Calculated properties

Calculations on the calcium lanthanum iron silicide CaLaFe4Si4 (space group P4/mmm) with r²SCAN yield an elastic constant C33 of 133.2 GPa, an elastic constant C44 of 75.12 GPa, a Poisson's ratio (Hill) of 0.221, a longitudinal sound velocity vl (polycrystalline) of 6.193 km/s, a transverse acoustic velocity vT in polycrystalline form of 3.705 km/s and a ΘD (elastic) of 486.9 K. Calculations on the cadmium magnesium telluride CdMg5Te6 (space group P3m1) with r²SCAN yield an elastic constant C33 of 63.92 GPa, an elastic constant C44 of 12.08 GPa, a Poisson's ratio (Hill) of 0.339, a longitudinal sound velocity vl (polycrystalline) of 3.737 km/s, a transverse acoustic velocity vT in polycrystalline form of 1.845 km/s and a ΘD (elastic) of 190.4 K.